Computed values

At the r²SCAN+SOC level, Ga substituting for Ge in LuCo2Ge2 in I4/mmm (1 in 10) shows a ΔE_sub of 0.30 eV.
At the MS0 level, Te substituting for P in Al2PBi in I-42d (1 in 8) (remark: doubtful: it includes the strain energy of another functional's geometry) shows a ΔE_sub of 1.55 eV.
According to TPSS, P at the As position (site 2 of 4) in Al3B3As4Sb2 in No. 156 (1 in 12) (remark: doubtful: it includes the strain energy of another functional's geometry) has a ΔE_sub of 0.01 eV.
At the LDA level, P substituting for As (site 2 of 2) in In4Ga4As3Sb5 in P1 (1 in 6) shows a ΔE_sub of -0.01 eV.
At the OFR2 level, Cd at the Cu position in chalcopyrite CuAlTe2 (1 in 8) (remark: doubtful: it includes the strain energy of another functional's geometry) shows a ΔE_sub of 1.06 eV.
At the HSE06 level, Au at the Sn position in NiAs-type PtSn (1 in 16) (remark: doubtful: it includes the strain energy of another functional's geometry) shows a ΔE_sub of 1.45 eV.
According to HSE06, Ca at the Sr position in SrCuAl2 in No. 166 (1 in 8) has a ΔE_sub of 0.03 eV.
At the r²SCAN level, Pb at the Mo position in MoIr3 in No. 194 (1 in 6) shows a ΔE_sub of 2.98 eV.
At the PBEsol level, Si at the C position (next to 1 Hf and 5 Ti) in Hf2Ti3C4 in No. 12 (1 in 12) shows a ΔE_sub of 2.72 eV.
At the WC level, Ta substituting for Y in AlB2-type YB2 in P6/mmm (1 in 8) shows a ΔE_sub of -0.70 eV.
At the r²SCAN+rVV10+SOC level, W at the As position in Cu3AsS2Se2 in No. 42 (1 in 4) (remark: doubtful: it includes the strain energy of another functional's geometry) shows a ΔE_sub of -0.48 eV.
At the HSE06 level, S substituting for O in SrCu2O2 in I41/amd (1 in 20) shows a ΔE_sub of 1.45 eV.